Calculated properties

According to PBE, Li2MgSb [Fm-3m] has an E_form of -0.4 eV/atom.